A15 Ti₃Ir(110) surface, Ti-terminated, with Ti and Ir beneath and, on the other side, Ti-terminated, with Ir beneath / DFT-r2SCAN / average surface energy 2.24 J/m² / mean surface stress (fxx + fyy)/2 (tension positive) 0.6 N/m
BiMg₂O₂(PO₄) [Pnma, No. 62], bismuth-on-magnesium antisite (BiMg), Wyckoff position 4c at (0.41, 0.25, 0.8) / r2SCAN with HSE06 band edges (remark: further charges may be stable) / FWHM at room temperature of the luminescence from hole capture by a centre of charge -1 0.61 eV
BaZnTe2O7 [Ama2], Ba vacancy, in the growth that favours it most / r2SCAN with HSE06 band edges (remark: further charges may be stable) / formation energy for EF in the middle of the band gap 3.10 eV
W0.5Ta0.5S2 [R3m], random alloy / r2SCAN+rVV10 / V/N 19 Å³ per atom
CoTi₂O₂(PO₄)₂(100) surface [P2₁/c, No. 14], terminated by a half-occupied layer of Co, with O beneath, from the bulk band edges / r2SCAN+U / CBM depth below vacuum 4.2 eV
KGdS₂(0001) surface [R-3m, No. 166], terminated by a half-occupied layer of K, with S beneath / r2SCAN+rVV10 / surface energy 0.7 J/m²
AgZn₃GaS₅ [P1, No. 1], substitutional silicon on the gallium site (SiGa), at (0.51, 0.73, 0.2), Wyckoff 1a / DFT-HSE06 / (+/0) level relative to the valence band maximum 2.82 eV / (+/0) level's depth below the conduction band minimum 0.04 eV
Ba₃In₂P₄ [C2/c, No. 15] / r2SCAN+rVV10 / energy above the hull (EAH) 0.0 meV atom⁻¹ / cohesive energy of the solid 3.93 eV atom⁻¹ / volumetric mass density 4.72 g/cm³
Ag2CdSnSe2S2 [Fmm2], (112) surface, ending in Ag2CdSnSe2S2 over Ag2CdSnSe2S2, from the bulk band edges / DFT-HSE06 / ionization potential 6.2 eV
cubic BAs [F-43m, No. 216], vacancy-beryllium pair (VB–BeB) / DFT-HSE06 (remark: at or just beyond a band edge in HSE06) / (+/0) level relative to the valence band maximum -0.06 eV / (+/0) level's depth below the conduction band minimum 1.89 eV
B2 YAu(100) surface, Au-terminated, with Y beneath / DFT-r2SCAN / work function Φ 4.4 eV
wolframite-type MgMoO₄, vacancy on the magnesium sublattice (VMg) / DFT-HSE06 (remark: further charges may be stable) / (3+/2+) level relative to the valence band maximum 0.84 eV / (3+/2+) level's depth below the conduction band minimum 3.11 eV / (2+/2-) level relative to the valence band maximum 1.47 eV / (2+/2-) level's depth below the conduction band minimum 2.47 eV
Zr₂Sb(110) surface [I4/mmm, No. 139], terminated by a half-occupied layer of Zr, with ZrSb beneath / DFT-r2SCAN / work function Φ 3.7 eV
LiBeN₂H₅F₄ [Pna2₁, No. 33], substitutional chlorine on the fluorine site (ClF), at (0.2, 0.89, 0.8), Wyckoff 4a / r2SCAN with HSE06 band edges / number of unpaired spins in charge state +1 1 / number of unpaired spins in charge state 0 0.00
cubic Y2O3 [Ia-3], Ca on Y's site next to a vacancy of Y / DFT-HSE06 / metastable (2-/3-) level relative to the valence band maximum 2.14 eV / metastable (2-/3-) level's depth below the conduction band minimum 3.51 eV
cubic GaP, vacancy-zinc pair (VGa–ZnGa) / DFT-r2SCAN (remark: the host may rearrange around Zn_Ga–v_Ga(-2); Zn_Ga–v_Ga can rearrange into a lower defect; v_Ga can rearrange into a lower defect) / pair binding energy (positive = bound) for (Zn_Ga–V_Ga)′′ from Zn_Ga′ + V_Ga′ -0.20 eV